DFT results

| Formula | System | Method | Remark | Result |
|---|---|---|---|---|
| rutile TiO₂ | Cu-on-Ti substitution, charge 0, spin 3/2, about C1 symmetry, nucleus: Cu with 6 O at 1.96 to 1.99 Å, part of the defect and with the most spin | DFT-HSE06 | transition-metal guests' couplings missed their lab check; a lower, rearranged state exists; the orbital term is left out, and may be large | dipolar ⁶³Cu hyperfine coupling A_dip (A∥ = A_iso + 2A_dip) -10.2 MHz |
| homogeneous gas reaction in which IrCl(CO)₃ oxidatively adds SiH₄ to afford IrH(SiH₃)Cl(CO)₃ | - | ωB97X-D3(BJ) | - | silicon–hydrogen distance across the broken bond in the product 2.64 Å; Mayer bond order (MBO) of the cleaved Si–H bond in the product 0.10; new Ir–Si bond length in the product 2.41 Å; Mayer bond order (MBO) of the newly formed Ir–Si bond in the product 0.74; new Ir–H bond length in the product 1.61 Å; Mayer bond order (MBO) of the newly formed Ir–H bond in the product 0.77 |
| *CH₃Cl → *CH₃ + *Cl over Ir(111) | - | harmonic transition-state theory on rev-vdW-DF2 | this method missed its lab check on barriers; a stray imaginary mode, so a lower structure may lie near; the program warned about an electronic state | 200 °C forward rate constant, log10(k/s⁻¹) 2.1; 300 °C forward rate constant, log10(k/s⁻¹) 4.1; 400 °C forward rate constant, log10(k/s⁻¹) 5.5; 300 °C reverse rate constant per site at unit coverages, log10(k/s⁻¹) -4.7; log10 of the reactive uptake coefficient per gas-surface collision at T = 300 °C -6.6 |
| amorphous SiO₂ with 4.1 OH/nm² | reaction OH* + Si(OH)(OtBu)3 → C12H27O4Si* + H2O (Si(OH)(OtBu)3 = tris(tert-butoxy)(hydroxy)silane), 10 Pa gas pressure, 1.45 nm² cell | transition-state theory on optB88-vdW//r2SCAN+rVV10 | r2SCAN+rVV10 missed its lab check on sticking probabilities; one patch of a glass that a learned potential made; the slab has a lower form; with estimated vibrations | Arrhenius E_a of the reaction from the adsorbed state at 250 °C 1.47 eV; log10 of the first-order rate constant for reaction of the adsorbed species, in s⁻¹, at 250 °C -1.5; log10(k_rev/s⁻¹) at 250 °C -1.1; log10 of the reactive sticking coefficient at 250 °C -4.2 |